First-principles data

| Crystal | Space group | Case | Theory | Remark | Surface energy σ [J m⁻²] | experiment |
|---|---|---|---|---|---|---|
| GaAlNAs(100) | #31 | 3.5 Å film | r2SCAN | - | 0.61 | - |
| CrB-type manganese monoboride(001) | - | 8.8 Å film | r2SCAN+rVV10 | - | 3.21 | - |
| ScAl<sub>2</sub>Si<sub>2</sub>(0001) | #164 | 18.5 Å film | MS2 | doubtful: it includes the strain energy of another functional's geometry | 0.97 | - |
| Cu<sub>2</sub>SiSe<sub>4</sub>(101) | #121 | 9.5 Å film | r2SCAN | - | 0.31 | - |
| La6ZnIn5 | Cmmm | (100) surface, 8.2 Å film | SOGGA | doubtful: it includes the strain energy of another functional's geometry | 0.96 | - |
| RbLiTeCl<sub>6</sub>(11-20) | #149 | 6.6 Å film | PET-OMat-S (machine-learned potential) | - | 0.18 | - |
| TiCu<sub>2</sub>Al(10-10) | #194 | 10.6 Å film | PET-OMAD-S (machine-learned potential) | - | 2.36 | - |
| Mg<sub>4</sub>Pd<sub>2</sub>Ag<sub>3</sub>(10-10) | #164 | 7.8 Å film | AM05 | doubtful: it includes the strain energy of another functional's geometry | 1.37 | - |
| CeIr<sub>2</sub>Ge<sub>2</sub>(100) | #129 | 8.4 Å film | SevenNet-l3i5 (machine-learned potential) | - | 1.11 | - |
| Ca<sub>3</sub>Pt<sub>2</sub>Au(100) | #65 | 7.4 Å film | AM05 | doubtful: it includes the strain energy of another functional's geometry | 0.89 | - |
| La<sub>2</sub>IrRhB<sub>2</sub>N<sub>2</sub>(001) | #115 | 15.0 Å film | optB88-vdW | doubtful: it includes the strain energy of another functional's geometry | 1.20 | - |
| Mo2BC | Cmcm | (100) surface, 7.7 Å film | r2SCAN+SOC | doubtful: it includes the strain energy of another functional's geometry | 3.21 | - |
| MgNiSi | P4/nmm | (100) surface, 9.6 Å film | LDA | doubtful: it includes the strain energy of another functional's geometry | 1.47 | - |
| Ta<sub>3</sub>Au<sub>2</sub>(001) | #139 | 7.6 Å film | HSE03 | doubtful: it includes the strain energy of another functional's geometry | 1.84 | - |
| Si<sub>4</sub>CGe<sub>3</sub>(11-20) | #156 | 7.4 Å film | vdW-DF2 | doubtful: it includes the strain energy of another functional's geometry | 0.37 | - |
| GaAlPSb(010) | #8 | 10.2 Å film | HSE06 | - | 0.54 | - |
| Sr2Cu | Pnma | (010) surface, 6.4 Å film | r2SCAN+SOC | doubtful: it includes the strain energy of another functional's geometry | 0.55 | - |
| cubic cerium dioxide(111) | - | 9.3 Å film | HISS | doubtful: it includes the strain energy of another functional's geometry | 0.90 | CeO2 (Fm-3m): mean surface energy 0.86 J/m² (surface enthalpy, hydrated surface, averaged over facets, calorimetry on nanoparticles) |
| ZrCoC(10-10) | #189 | 15.4 Å film | HSE12s | doubtful: it includes the strain energy of another functional's geometry | 2.22 | - |
| RhSn4 | Ccce | (110) surface, 11.1 Å film | MS-PBEl | doubtful: it includes the strain energy of another functional's geometry | 0.74 | - |
| Ga3BN3P | P3m1 | (11-20) surface, 4.8 Å film | WC | doubtful: it includes the strain energy of another functional's geometry | 1.67 | - |
| U<sub>2</sub>BiN<sub>2</sub>(101) | #139 | 7.4 Å film | r2SCAN | - | 1.09 | - |
| SrNiCu<sub>2</sub>(11-20) | #160 | 4.1 Å film | HSE06 | doubtful: it includes the strain energy of another functional's geometry | 0.97 | - |
| La<sub>2</sub>NBi(100) | #129 | 7.2 Å film | HSE06 | doubtful: it includes the strain energy of another functional's geometry | 0.92 | - |
| Co<sub>3</sub>Pt<sub>2</sub>Al(101) | #123 | 10.4 Å film | BLYP | doubtful: it includes the strain energy of another functional's geometry | 1.53 | - |
| TiAl<sub>2</sub>(100) | #59 | 7.7 Å film | PET-OMat-S (machine-learned potential) | - | 1.41 | - |
| Ni<sub>3</sub>In<sub>2</sub>(10-10) | #194 | 9.0 Å film | PBEsol | - | 1.44 | - |
| Ta<sub>10</sub>W(001) | #12 | 6.2 Å film | BEEF-vdW | doubtful: it includes the strain energy of another functional's geometry | 2.98 | - |
| BaCuSi(001) | #198 | 13.1 Å film | r2SCAN+SOC | doubtful: it includes the strain energy of another functional's geometry | 0.77 | - |
| Co<sub>2</sub>PdNi(100) | #119 | 5.4 Å film | PBEsol | - | 2.53 | - |
| Th2Pd2In | P4/mbm | (100) surface, 3.9 Å film | r2SCAN | - | 1.52 | - |
| HgZn<sub>2</sub>S<sub>3</sub>(11-20) | #156 | 5.8 Å film | r2SCAN+SOC | doubtful: it includes the strain energy of another functional's geometry | 0.42 | - |